Computed values

| compound | case | method | remark | result |
|---|---|---|---|---|
| orthorhombic perovskite CaZrO$_3$ | - | HSE06 on r²SCAN+rVV10 geometries | - | theoretical VBM–CBM gap 5.68 eV |
| polar orthorhombic (Pca21) ZrO$_2$ with Sb on 6.25% of the cation sites and compensating vacancies on 1.56% of the O sites | relaxed lattice parameters and positions (zero stress), one Zr$_{30}$Sb$_2$O$_{63}$ SQS, no configurational averaging | PBEsol | not checked against measurements | theoretical VBM–CBM gap (counting any defect levels) 2.20 eV |
| wurtzite Al0.67Sc0.33N with Be on 6.25% of the cation sites and compensating vacancies on 2.08% of the N sites | stress-free, one quasi-random Al29Sc16Be3N47 cell | HSE06 on r²SCAN+rVV10 geometries | this method missed its lab check | theoretical VBM–CBM gap (counting any defect levels) 3.20 eV |
| rutile-structured TiO$_2$ | (101) film clamped to the lattice of SnO2, space group Pc | G0W0@PBEsol on r²SCAN+rVV10 geometries | not checked against measurements | theoretical VBM–CBM gap 3.85 eV |
| tetragonal (P42/nmc) ZrO2 with Te on 3.12% of the cation sites | stress-free, one quasi-random Zr31TeO64 cell | HSE06 | not checked against measurements | theoretical VBM–CBM gap (counting any defect levels) 4.53 eV |
| anatase TiO2 with 1 Zn for Ti and 2 interstitial H in 8 formula units | lowest arrangement found, stress-free, space group P1 | DD-PBE0 on r²SCAN+rVV10 geometries | not checked against measurements | theoretical VBM–CBM gap 3.49 eV |
| rutile TiO$_2$–HfO$_2$ with (001) superlattice ordering | 2 cation layers alternating with 1, no applied stress, P42/mnm space group | LDA | not checked against measurements; the rutile cell can't hold a distortion that may lower it; functionals give different space groups | theoretical VBM–CBM gap 2.18 eV |
| antipolar orthorhombic (Pbca) Hf0.5Zr0.5O2 with Te on 12.5% of the cation sites | stress-free, one quasi-random Hf14Zr14Te4O64 cell | HSE06 on r²SCAN+rVV10 geometries | not checked against measurements | theoretical VBM–CBM gap (counting any defect levels) 4.10 eV |
| polar orthorhombic HfO$_2$ whose cation sites are 6.25% La and 6.25% Al, with 3.12% of the O sites vacant to compensate | zero pressure, single Hf$_{28}$La$_2$Al$_2$O$_{62}$ SQS realization, lowest switching path found with all atoms free to move independently, 32 f.u. | HSE06 on r²SCAN+rVV10 geometries | the polar phase is strongly distorted | theoretical VBM–CBM gap (at the transition state) 5.12 eV |
| wurtzite ZnO with La on 4.17% of the cation sites and compensating vacancies on 2.08% of the cation sites | stress-free, one quasi-random Zn45La2O48 cell | HSE06 | this method missed its lab check | theoretical VBM–CBM gap (counting any defect levels) 2.66 eV |
| perovskite cell of 8 SrTiO$_3$ units with 4 of its strontium atoms replaced by barium | one quasi-random cell, (001) film at -3% biaxial strain, space group P42mc | DD-PBE0 on r²SCAN+rVV10 geometries | not checked against measurements; for one orientation of the dopants | theoretical VBM–CBM gap 3.52 eV |
| anatase TiO$_2$ co-doped with 4 Mg and 8 Ta on Ti sites per 12 formula units | most stable of the configurations tested, unstressed P$\bar{1}$ structure | r²SCAN+rVV10 | not checked against measurements | theoretical VBM–CBM gap 3.90 eV |